According to DFT-PBEsol, CsTlZn2P2 (P-3m1) has a formation energy per atom of -0.2 eV atom⁻¹.
At the HISS level, Au2CuSn4 (R-3m) shows an atomic volume of 23 Å³/atom.